Calculated properties

monoclinic ZrO2 in P21/c, Mg on Zr's site next to N on O's site, charge +2, spin 1/2, on the O site with 3 Zr at a mean 2.09 Å, about C1 symmetry, nucleus: Zr with 7 O at 2.04 to 2.47 Å, 3.54 Å from the atom with the most spin; DD-PBE0 on HSE06 geometries; e²qQ/h (⁹¹Zr) -48.3 MHz; spin-up minus spin-down electron count in the atom's Voronoi cell 0.004 electrons